With PBE against the same structure, we obtain for tetragonal BaMg2Sb2 (space group I4/mmm, #139) (compare: structure) a ΔE_PBE relative to the trial's reported lower-energy structure of 36 meV atom⁻¹.
With PBE against the same structure, we obtain for orthorhombic CrBO3 (space group Pnma, #62) (compare: structure) a ΔE_PBE relative to the trial's reported lower-energy structure of 45 meV atom⁻¹.
With PBE against the same structure, we obtain for orthorhombic KAuO2 (space group Immm, #71) (compare: structure) a ΔE_PBE relative to the trial's reported lower-energy structure of -25 meV atom⁻¹.
With PBE against the same structure, we obtain for orthorhombic UBC (space group Pnma, #62) (compare: structure) a ΔE_PBE relative to the trial's reported lower-energy structure of 21 meV atom⁻¹.
Calculations on trigonal KAl(SO4)2 (space group P-3m1, #164) (compare: structure) with PBE against the same structure yield a ΔE_PBE relative to the trial's reported lower-energy structure of 29 meV atom⁻¹.
With PBE against the same structure, we obtain for half-Heusler TiNiSi (compare: structure) a ΔE_PBE relative to the trial's reported lower-energy structure of 84 meV atom⁻¹.
Calculations on tetragonal CrAsO4 (space group I41md, #109) (compare: structure) with PBE against the same structure yield a ΔE_PBE relative to the trial's reported lower-energy structure of -1 meV atom⁻¹.